DFT results

Calculations on Ag7Te5 (space group C2/m) with r2SCAN+rVV10 yield a ħω_p of 2.83 eV, an rms electron group velocity at EF of 4.22 ×10⁵ m/s, an interconnect figure of merit ρλ of 29.6 ×10⁻¹⁶ Ω m², an ωp,min of 1.77 eV, a ħω_p (max) of 3.93 eV and a ρλ along the most favorable axis of 17.7 ×10⁻¹⁶ Ω m². With r²SCAN, we obtain for Ta3NbAu (space group P-1) a reflectivity (450 nm) of 53 %, a reflectivity (550 nm) of 58 %, a reflectivity (633 nm) of 63 % and a reflectivity (650 nm) of 64 %. Calculations on ScPdP (space group Pnma) with r²SCAN yield a B0 of 146 GPa. With r²SCAN, we obtain for La8CoRuIr2 (space group P2/m) an electron occupation of the 4d subshell per ruthenium atom of 7.4, a centre of gravity of the occupied Ru 4d states with respect to the Fermi energy of -2.04 eV, an electron occupation of the 5d subshell per iridium atom of 8.0 and a centre of gravity of the occupied Ir 5d states with respect to the Fermi energy of -2.95 eV. Calculations on Sr3SeS2 (space group P-3m1) with r2SCAN+rVV10 shifted to the HSE06 gap yield a refractive index extrapolated to infinite wavelength of 2.11, an ε∞ of 4.45, a RI at 589 nm of 2.20, a long-wavelength Δn of 0.001, an optical birefringence at 589 nm of 0.001 and an Abbe number of 17. Calculations on CaNb10O18 (space group Pc) with r2SCAN shifted to the HSE06 gap yield a refractive index extrapolated to infinite wavelength of 3.20, an ε∞ of 10.3, a RI at 589 nm of 3.73, a long-wavelength Δn of 0.384, an optical birefringence at 589 nm of 0.780 and a direct absorption onset at α = 1 μm⁻¹ of 1.11 eV. With r²SCAN, we obtain for Ti4C2O (space group C2/m) an average interband dielectric loss factor ε″ over the 800–2500 nm band of 29. With HSE, we obtain for Sc2Co2Ge (space group C2/c) a computed band gap of 0.00 eV. Calculations on Zr2NbPt (space group Ama2) with r²SCAN yield a color coordinate L* of 86, a colour parameter a* of -1, a b* value of 3 and a C* of 4. Calculations on La4Zn2Al (space group R-3m) with r²SCAN yield a shortest La–Zn bond length of 3.12 Å and a shortest La–Al bond length of 3.28 Å. With r²SCAN, we obtain for Mg4Au3Sn (space group R-3m) an unscreened Drude plasma frequency ħω_p of 7.71 eV, a minimum principal-axis bare plasma energy ħω_p,min of 7.55 eV, a lowest plasmon frequency of 11.29 eV, a localised surface plasmon Q factor (−ε1/ε2) for 633 nm light of 2.5, an αs (opaque sample) of 15 % and a visible light transmittance of a 10 nm film of 25 %. With HSE, we obtain for ZnInSnS4 (space group Imma) a computed band gap with SOC of 0.00 eV. With r2SCAN+U, we obtain for Ba4Bi3NiO12 (space group Im-3m) a Ba 5d projected DOS at the Fermi level (states/eV per Ba atom) of 0.002, a Bi 6s projected DOS at the Fermi level (states/eV per Bi atom) of 0.13, a Bi 6p projected DOS at the Fermi level (states/eV per Bi atom) of 0.015, a Ni 3d projected DOS at the Fermi level (states/eV per Ni atom) of 0.052 and an O 2p projected DOS at the Fermi level (states/eV per O atom) of 0.075. Calculations on Ca2Mg(BO3)2 (space group R-3m) with r²SCAN yield a hole effective mass mh* in the (001) plane of 0.88 m0 and a hole eff. mass (c direction) of 5.7 m0. Calculations on La2MgAu3Zn4 (space group P-4m2) with r²SCAN yield a La 5d projected DOS at the Fermi level (states/eV per La atom) of 1.20, a La 4f projected DOS at the Fermi level (states/eV per La atom) of 0.14, an Au 5d projected DOS at the Fermi level (states/eV per Au atom) of 0.077 and a Zn 3d projected DOS at the Fermi level (states/eV per Zn atom) of 0.008. With r²SCAN, we obtain for Hf2ZrIn (space group I4/mmm) a closest Hf–Hf contact distance of 3.06 Å and a shortest Zr–In bond length of 3.06 Å. Calculations on C4H5ErN2O7S (space group P21/c) with r2SCAN+rVV10 (remark: 4f levels left out) yield an energy above hull (E_hull) of 89 meV atom⁻¹ and a theoretical density of 3.27 g/cm3. Calculations on SrCu8As4 (space group I4/m) with r²SCAN yield a DOS at the Fermi level of 0.28 per eV per atom. Calculations on MnCu5Au2 (space group I4/mmm) with r²SCAN yield a DOS at the Fermi level (SOC included) of 0.31 per eV per atom. Calculations on La6NiIr2Pt (space group R3) with r²SCAN yield an imaginary dielectric function ε2 (interband only) at 3 eV of 14 and an imaginary dielectric function ε2 (interband only) at 5 eV of 7.5. With r2SCAN+rVV10, we obtain for BaCe2Si2S8 (space group Cc) a mean Bader atomic volume of barium of 26.9 Å³, a mean Bader atomic volume of cerium of 20.5 Å³, a mean Bader atomic volume of silicon of 5.5 Å³ and a mean Bader atomic volume of sulfur of 30.6 Å³. With r²SCAN, we obtain for rubidium lanthanum tantalate (RbLaTa2O7) (space group P4/mmm) a principal EFG component Vzz at the Rb site of 2.00 ×10²¹ V/m², a Rb quadrupolar asymmetry parameter ηQ of 0.00, an absolute value of eQV_zz/h at the rubidium nucleus of 6.44 MHz, a highest pure quadrupole resonance frequency of rubidium of 3.22 MHz, a principal EFG component Vzz at the La site of 3.79 ×10²¹ V/m² and a La quadrupolar asymmetry parameter ηQ of 0.00. With r²SCAN, we obtain for SrLaAg3 (space group Cmcm) a closest Ag–Ag contact distance of 2.73 Å, a shortest La–Ag bond length of 3.23 Å and a shortest Sr–Ag bond length of 3.38 Å. With r²SCAN, we obtain for Pd12PtAu3 (space group P4/mmm) a ħω_p of 5.10 eV, an rms electron group velocity at EF of 3.67 ×10⁵ m/s, an interconnect figure of merit ρλ of 9.47 ×10⁻¹⁶ Ω m², an ωp,min of 4.84 eV, a ħω_p (max) of 5.23 eV and a ρλ along the most favorable axis of 8.85 ×10⁻¹⁶ Ω m². With r²SCAN, we obtain for W4Mo5Cr (space group P4/mmm) a W 5d projected DOS at the Fermi level (states/eV per W atom) of 0.37, a Mo 4d projected DOS at the Fermi level (states/eV per Mo atom) of 0.50 and a Cr 3d projected DOS at the Fermi level (states/eV per Cr atom) of 0.67. With r²SCAN, we obtain for La6CoPtIn2 (space group P-1) a mean Bader atomic volume of lanthanum of 27.9 Å³, a mean Bader atomic volume of cobalt of 22.9 Å³, a mean Bader atomic volume of platinum of 32.5 Å³ and a mean Bader atomic volume of indium of 52.3 Å³. Calculations on Cs2NpO2F4 (space group C2/m) with r2SCAN+U yield an electron occupation of the 2p subshell per oxygen atom of 4.4, an occupied O 2p band centre relative to the VBM of -2.28 eV, an electron occupation of the 2p subshell per fluorine atom of 5.6 and an occupied F 2p band centre relative to the VBM of -2.66 eV. With r²SCAN, we obtain for CrB-type YCo (space group Cmcm) a ρλ product along the least favorable axis of 82.1 ×10⁻¹⁶ Ω m². Calculations on Sr2YFeO5 (space group Cmc21) with r2SCAN+U yield a C11 of 237 GPa, a C12 of 73.2 GPa, a C13 of 57.8 GPa, a C22 of 195 GPa, a C23 of 54.5 GPa and a C33 of 120 GPa. Calculations on the 193Ir Mössbauer spectrum of CoIr5 (space group C2/m) with r²SCAN yield an average isomer shift relative to Ir metal of 0.26 mm/s. Calculations on Y6SeS5 (space group C2/m) with r²SCAN yield a ħω_p of 4.51 eV, an rms electron group velocity at EF of 6.62 ×10⁵ m/s, an interconnect figure of merit ρλ of 17.2 ×10⁻¹⁶ Ω m², an ωp,min of 3.50 eV, a ħω_p (max) of 5.02 eV and a ρλ along the most favorable axis of 14.3 ×10⁻¹⁶ Ω m². Calculations on CaTiRh (space group P4/nmm) with r²SCAN yield a ħω_p of 2.69 eV, an rms electron group velocity at EF of 2.26 ×10⁵ m/s, an interconnect figure of merit ρλ of 17.0 ×10⁻¹⁶ Ω m², an ωp,min of 1.78 eV, a ħω_p (max) of 3.05 eV and a ρλ along the most favorable axis of 13.6 ×10⁻¹⁶ Ω m².